Crystal	Space group	Case	Method	ħω_p (Drude) [eV]
Rb3Pd2H5	Immm	-	r2SCAN+rVV10, from the optical spectrum	3.13
Mg2HgAl	P4/mmm	-	r2SCAN, from the optical spectrum	8.79
CaNiGe2	Cmcm	-	r2SCAN, from the optical spectrum	4.90
TiAl3-type TaGa3	-	wavelength: 633, thickness: 10	PBE, from the optical spectrum	2.81